First-principles data

DFT (r2SCAN) run on RbHg2InSe4 [I222] finished: lowest zone-centre optic mode frequency (negative when imaginary) = 30.84 cm-1, direction-averaged optical dielectric constant = 5.525, n∞ (orientational average) = 2.351